Simulation summary

Formula, Symmetry, Theory, Remark, Energy of mixing from Ti2NbIn and Ti2HfIn in the P4/mmm structure [meV/atom]
Ti6HfNb2In3, "Cmmm, orthorhombic", optB88-vdW, doubtful: it includes the strain energy of another functional's geometry, 8.024